Computed values

| Crystal | Symmetry | System | Theory | Result | experimental value |
|---|---|---|---|---|---|
| cubic MgCr$_2$Se$_4$ | Fd-3m | - | r2SCAN | average volume per atom 22.0 Å³/atom | - |
| monoclinic Cu$_2$CdSnTeS$_3$ | Cm | (0 1 0) facet | the study of adsorption in HSE06 (starting from r2SCAN+rVV10's structures) | E$_{ads}$(O) from HSE06 1.97 eV; E$_{ads}$(S) from HSE06 0.46 eV; E$_{ads}$(O) − E$_{ads}$(S) (HSE06) 1.509 eV | - |
| monoclinic PbTi$_2$O$_6$ | C2/m | (1 0 -1) facet | the study of adsorption in HSE06 (starting from r2SCAN's structures) | HSE06 adsorption energy of OH 1.17 eV | - |
| orthorhombic perovskite bismuth indate | Pna2$_1$ | - | HSE06 | computed minimum direct band gap 4.29 eV; computed SOC-corrected band gap 3.74 eV | - |
| monoclinic Sm$_2$(CN$_2$)$_3$ | C2/m | - | r2SCAN+rVV10, without spin-orbit coupling, over all directions | electron effective mass 0.80 mₑ | - |
| cubic AgAlCr$_4$Se$_8$ | F-43m | - | r2SCAN | maximum atomic magnetic moment μ$_{max}$ 2.93 μ_B; net magnetization 0.46 T; energy of the lowest non-ferromagnetic order relative to the ferromagnetic state 2 meV per magnetic atom | - |
| CsLaCdS3 | Cmcm | neutral S vacancy, S-rich | HSE06 | ΔE$_f$ 2.94 eV | - |
| tetragonal VMo$_5$B$_4$ | P4/m | - | r2SCAN | mass density 8.60 g/cm3; ΔE vs. competing phases 12 meV atom⁻¹; E$_{coh}$ 6.25 eV per atom; density of states at the Fermi level 0.44 per eV per atom | - |
| hexagonal niobium monophosphide | P-6m2 | - | r2SCAN | total magnetic moment per atom 0.00 μB per atom | - |
| stannite copper cadmium germanium sulfide | - | - | HSE06 | computed minimum direct band gap 1.63 eV; computed SOC-corrected band gap 1.63 eV | Cu2CdGeS4 (orthorhombic, Pmn21): band gap 2.05 eV; Cu2CdGeS4 (wurtz-stannite, Pmn21): band gap 2.0 eV (300 K, average or recommended value) |
| monoclinic BaMg$_7$Zn$_{56}$O$_{64}$ | Cm | - | HSE06 | computed bandgap energy 2.81 eV | - |
| cubic ScPt$_2$Al | Fm-3m | - | r2SCAN | mass density 11.98 g/cm3; ΔE vs. competing phases 80 meV atom⁻¹; E$_{coh}$ 5.93 eV per atom; density of states at the Fermi level 0.42 per eV per atom | - |
| orthorhombic Gd$_3$B$_2$N$_4$ | Immm | - | r2SCAN | formation energy -1.55 eV per atom | - |
| cubic Mn$_{15}$Ni$_{16}$Ag | Fm-3m | - | r2SCAN | formation energy -0.26 eV per atom | - |
| orthorhombic AgCdVO$_4$ | Pnma | - | r2SCAN | mass density 5.94 g/cm3; ΔE vs. competing phases -22 meV atom⁻¹; E$_{coh}$ 4.61 eV per atom | - |
| Cd2OTe | I-42d | interstitial Zn | the study of a defect (r2SCAN, against HSE06's band edges) | mid-gap defect formation energy in the most favourable chemical-potential limit 0.17 eV; formation energy of the interstitial with the Fermi level at midgap, referenced to the pure element -0.59 eV | - |